At the TPSS level, Pb5SSe3Te [I4mm] shows a directional harmonic mean hole mass ⟨1/mh*⟩⁻¹ of 0.342 m₀.

According to N12, SrCu2Se2(11-20) surface [P-3m1] (10.3 Å thick film) has an electron affinity χ of 2.68 eV.

At the DFT-HSE06 level, the (100) surface of Fe2Pt2Ni5 [C2/m] (12.0 Å film) shows a net spin moment of 1.30 μ_B/atom.

At the SOGGA level, the neutral Ni self-interstitial in half-Heusler GdNiBi (periodic cell with 24 atoms) shows a total spin moment ms of the cell of 56.08 μB and a maximum local spin moment of 6.811 μB.

At the SevenNet-0 (machine-learned potential) level, Zr5Ni2Pt [P-4m2] (remark: doubtful: the cell and its end members may not have kept one structure) shows an enthalpy of mixing ΔH_mix from the P-4m2 end members Zr5Pt3 and Zr5Ni3 of -27.13 meV/atom.

At the DFT-HSE06 level, a neutral vacant Sn site (site 7 of 7) in ordered Sn0.4375Ge0.5625 [P3m1] (48-atom supercell, Ge-rich conditions) (remark: doubtful: it includes the strain energy of another functional's geometry) shows a defect formation enthalpy ΔHf of 2.55 eV.

At the rVV10 level, an ultrathin sheet of At [Cmce] (1L nanosheet) shows a calculated VBM–CBM gap of 0.53 eV.

At the r2SCAN-L level, Hg2Zn2STe3(010) surface [Cm] (10.8 Å thick film) shows an ionization potential (IP) of 5.31 eV.

At the DFT-PBEsol level, a neutral Rh vacancy in La2Rh3Au [R-3m] (24-atom cell) shows a density of states N(E) averaged over approximately EF ± 0.4 eV of 0.667 states/eV per atom.

According to r2SCAN-L, CaHgSn [P63mc] (remark: doubtful: it includes the strain energy of another functional's geometry) has a formation enthalpy of -0.49 eV/atom.

According to optB88-vdW, a Sb-on-Sn substitution (site 2 of 2) in NbMoSn2S8 [Pmm2] (1-in-4 replacement) has a density of states N(E) averaged over approximately EF ± 0.4 eV of 0.413 states/eV per atom.

According to DFT-r2SCAN, La8RuIrPt2 [P2/m] has a density of states N(E) averaged over approximately EF ± 0.4 eV of 0.934 states/eV per atom.